1. P at the Σ13 (431)[-111] symmetric tilt grain boundary in fcc Cu, substituting for Cu, 3.07 solute atoms per nm²: r2SCAN minimum P-Cu distance 2.23 Å, Bader partial charge on the P solute -0.59 e, change in grain boundary normal expansion with respect to the clean boundary 0.00 Å